Q: What does r²SCAN+rVV10 give for Hf_1 on Al(110)?
A: The nearest-neighbour distance to Al at the saddle point for the most facile hop is 2.60 Å, the vertical distance above the clean surface's outermost atom at the saddle of the minimum-barrier hop is 1.97 Å and the adatom local spin magnetic moment, magnitude, by Hirshfeld analysis at the saddle of the minimum-barrier hop is 0.87 μB.